DFT (r2SCAN) predicts that AuPt<sub>2</sub>Pd (#166) has a resistivity times mean free path along worst axis of 9.75 ×10⁻¹⁶ Ω m² and a spin polarisation of current of 0.0 %.
DFT (r2SCAN) gives La2Pt3Cu (Fmmm) a permittivity at 633 nm (ε1) of 14 and a permittivity at 633 nm (ε2) of 19.
DFT (r2SCAN) gives ZrPtAu (I4mm) an interband ε2 (0.5 eV) of 0.00, an interband ε2 (0.75 eV) of 0.39, an interband ε2 (1 eV) of 3.9, an interband ε2 (1.25 eV) of 9.3, an interband ε2 (1.5 eV) of 16 and an interband ε2 (2 eV) of 11.
r2SCAN+U predicts that CoRbCs<sub>2</sub>F<sub>6</sub> (#71) has a field gradient Vzz (Cs) of -0.78 ×10²¹ V/m², a field gradient's asymmetry (Cs) of 0.88, a quadrupole coupling size (Cs) of 0.064 MHz, a highest NQR line (Cs) of 0.013 MHz, a field gradient Vzz (Rb) of -0.55 ×10²¹ V/m² and a field gradient's asymmetry (Rb) of 0.74.